Calculated properties

Calculations on a P_{Ti} center in rhombohedral BaTiO3 (R3m) with r²SCAN yield a Bader charge of the P atom in charge state +1 of 3.85 e.